DFT results

monoclinic Zr2NbC2 in C2/m by r2SCAN meta-GGA → V/N 15 A^3/atom
Sr2Ag4Al3 in Fmmm by r2SCAN meta-GGA → V/N 22 A^3/atom